Computed values

## hexagonal zinc metatitanate
r2SCANh results
theoretical band gap: 4.46 eV
experimental value: band gap 3.1 eV

## epsilon-Bi2O3 (space group Pccn)
r2SCAN+rVV10 results
density: 8.94 g/cm³
energy above competing phases: 14 meV/atom
cohesive energy: 4.06 eV/atom
experimental value: Bi2O3 (P21/c): cohesive energy 1735.6 kJ/mol (298 K, enthalpy of atomisation at 298.15 K); Bi2O3 (bismite, P21/c): density 9 g/cm³

## Zn2Ga3 (space group I4/mmm)
vdW-DF-cx results
density: 6.85 g/cm³
energy above competing phases: 41 meV/atom
states at Fermi level: 0.36 per eV per atom

## orthorhombic Co2GaAs (space group Pmm2, #25), spin-orbit: if heavy
r²SCAN results
phonon-limited resistivity at 300 K along the best direction: 3.18 μΩ cm
ratio of the highest to the lowest resistivity by direction: 35.03
phonon-limited resistivity at 77 K by Ziman's formula in r2SCAN, with any correction for spin-orbit coupling: 1.42 μΩ cm
rise of the phonon-limited resistivity with temperature at 300 K in r2SCAN, with any correction for spin-orbit coupling: 0.363 % per K
Drude lifetime of the electrons at 300 K in r2SCAN, with any correction for spin-orbit coupling: 24.0 fs
plasma energy in r2SCAN, with any correction for spin-orbit coupling: 4.77 eV